Calculated properties

r2SCAN gives ScWMn4 (F-43m, cubic) a ħω_p (intraband, unscreened) of 1.88 eV, a lowest bulk plasmon energy of 16.47 eV, a solar absorptivity of the opaque material of 43 %, a visible transmittance T_vis at a film thickness of 10 nm of 18 % and a mean imaginary part of the interband dielectric function from 800 to 2500 nm of 40.
r2SCAN gives Cr3GeN (Cmcm, orthorhombic) an occupation n_3d per Cr atom of 4.9, a DOS-weighted average of E − EF over occupied Cr 3d states of -2.46 eV, an occupation n_4s per Ge atom of 1.4, a DOS-weighted average of E − EF over occupied Ge 4s states of -9.62 eV, an occupation n_4p per Ge atom of 3.1 and a DOS-weighted average of E − EF over occupied Ge 4p states of -3.79 eV.
r2SCAN + SOC predicts that NaC3O3N3H3Cl (P63/mmc, hexagonal) has a spin-orbit-induced spin splitting in the valence band of 0.00 meV, a linear-in-k valence-band spin-splitting parameter of 0.00 eV Å, a spin splitting ΔCB of 0.00 meV and a spin-splitting coefficient α for conduction electrons of 0.00 eV Å.
r2SCAN gives Co2Rh3 (C2/m, monoclinic) a d ln μ/d ln V of the magnetic moment μ of 2.06 and an inverse volume compressibility of 215 GPa.
r2SCAN+rVV10 predicts that C11H17NO3S (P-1, triclinic) has an occupation n_2p per N atom of 4.0, a mean energy of the filled nitrogen 2p states measured from the valence band edge of -4.24 eV, an occupation n_3p per S atom of 1.5 and a mean energy of the filled sulfur 3p states measured from the valence band edge of -6.83 eV.
r2SCAN gives Zr2NiZn16 (R3m, rhombohedral) a Zr 4d partial density of states at the Fermi level per eV per Zr atom of 1.08, a Ni 3d partial density of states at the Fermi level per eV per Ni atom of 0.63 and a Zn 3d partial density of states at the Fermi level per eV per Zn atom of 0.007.
HSE06 gives ZnMn2(PO4)2·H2O (P21/c, monoclinic) a maximum absolute site-projected moment within Mn spheres of 4.28 μ_B.
r2SCAN predicts that Sc4Rh2In5 (P2/m, monoclinic) has a stiffness matrix element C44 of 46.9 GPa, a stiffness matrix element C55 of 34.4 GPa, a stiffness matrix element C66 of 45.8 GPa, a stiffness matrix element C15 of -13.4 GPa, a stiffness matrix element C25 of 6.3 GPa and a stiffness matrix element C35 of 2.9 GPa.
r2SCAN+rVV10 gives ZnBeTe2 (Pmn21) an effective hole mass parallel to a of 0.21 m_0, an effective hole mass along the crystallographic c axis of 1.1 m_0 and a b-axis hole mass mh,b of 1.3 m_0.
r2SCAN+rVV10 gives C16H10 (P21/c) a calculated electronic band gap of 2.36 eV.
r2SCAN predicts that Ba5Y2Al2ZrO13 (P63/mmc, hexagonal) has an in-plane (ab) electron effective mass of 0.78 m_0 and an electron mass parallel to the c-axis of 2.3 m_0.
r2SCAN predicts that FeCo2AuN (P4/mmm, tetragonal) has an average Fe Bader charge of 0.96 e, an average Co Bader charge of 0.65 e, an average Au Bader charge of -0.84 e and an average N Bader charge of -1.42 e.
r2SCAN+U gives Cu2RhO2(SeO4) (C2/c, monoclinic) an avg. Bader vol. (Cu) of 11.5 Å³, an avg. Bader vol. (Rh) of 11.1 Å³, an avg. Bader vol. (Se) of 8.4 Å³ and an avg. Bader vol. (O) of 11.4 Å³.
r2SCAN+U+rVV10 gives K2NaVI6 (R-3, rhombohedral) an in-plane (ab) electron effective mass of 5.3 m_0 and an electron mass parallel to the c-axis of 9.7 m_0.
r2SCAN+rVV10 shifted to the HSE06 gap gives NH4Gd(C2O4)2·H2O (P2/c) a refractive index nb at 589 nm of 1.59, a refractive index at 589 nm for light polarized at 17° to a of 1.62 and a refractive index at 589 nm at 59° to the c axis of 1.70.
r2SCAN predicts that LaPt2InSi (P4/nmm, tetragonal) has an ε′(633 nm) of 0.76 and an imaginary part of the dielectric constant at a wavelength of 633 nm of 13.
r2SCAN+rVV10 gives SrAuSbTe3 (P21/m, monoclinic) an electron effective mass of 0.28 m_0.
r2SCAN predicts that NiGeP3 (Cc) has an occupation n_3d per Ni atom of 8.8, a DOS-weighted average of E − EF over occupied Ni 3d states of -3.16 eV, an occupation n_4s per Ge atom of 1.6, a DOS-weighted average of E − EF over occupied Ge 4s states of -8.75 eV, an occupation n_4p per Ge atom of 2.6 and a DOS-weighted average of E − EF over occupied Ge 4p states of -4.38 eV.
r2SCAN+rVV10 predicts that RbKMoSe4 (P21/m, monoclinic) has a m*_DOS (electrons) of 3.2 m_0, a conduction band effective density of states Nc at room temperature of 1.4e+20 cm⁻³, an energy separation between the two lowest conduction bands of 0.07 eV, an effective mass of a hole (m*h) of 0.98 m_0, a hole density-of-states effective mass of 2.0 m_0 and a VB effective density of states at room temperature of 7.2e+19 cm⁻³.
r2SCAN gives TiVN2 (P4/mmm, tetragonal) an ε2 at 0.5 eV excluding the intraband (Drude) term of 16, an ε2 at 0.75 eV excluding the intraband (Drude) term of 20, an ε2 at 1 eV excluding the intraband (Drude) term of 25, an ε2 at 1.25 eV excluding the intraband (Drude) term of 39, an ε2 at 1.5 eV excluding the intraband (Drude) term of 50 and an ε2 at 2 eV excluding the intraband (Drude) term of 17.
r2SCAN predicts that Fe2RhCu (P4/mmm) has a plasma frequency of 6.07 eV, an rms band velocity at the Fermi level of 5.50 ×10⁵ m/s, a ρλ of 8.80 ×10⁻¹⁶ Ω m², a lowest free-carrier plasma energy of 6.07 eV, a largest intraband plasma frequency of 6.08 eV and a resistivity–mean free path product along the best axis of 8.63 ×10⁻¹⁶ Ω m².
r2SCAN shifted to the HSE06 gap gives Tl2Cu2NpS4 (C2/m) a calculated energy difference ΔE (absorption onset minus band gap) of 0.45 eV, a direct absorption onset at α = 10 μm⁻¹ of 2.11 eV, an α_direct at λ = 589 nm of 9.5 per μm and a maximum theoretical PV efficiency for a 0.5-micrometer-thick absorber (direct absorption only) of 18.5 %.
r2SCAN predicts that CoNiZn2 (P4/mmm, tetragonal) has a volume-specific absorption cross-section σ_abs/V of a small sphere in H₂O (400–700 nm) of 22 μm²/μm³ and a volume-specific absorption cross-section σ_abs/V of a small sphere in H₂O (700–1350 nm) of 4.1 μm²/μm³.
r2SCAN gives Ca2Pd4CuGa3 (P-4m2, tetragonal) a Ca 3d partial density of states at the Fermi level per eV per Ca atom of 0.31, a Pd 4d partial density of states at the Fermi level per eV per Pd atom of 0.16, a Cu 3d partial density of states at the Fermi level per eV per Cu atom of 0.12, a Ga 4s partial density of states at the Fermi level per eV per Ga atom of 0.072 and a Ga 4p partial density of states at the Fermi level per eV per Ga atom of 0.50.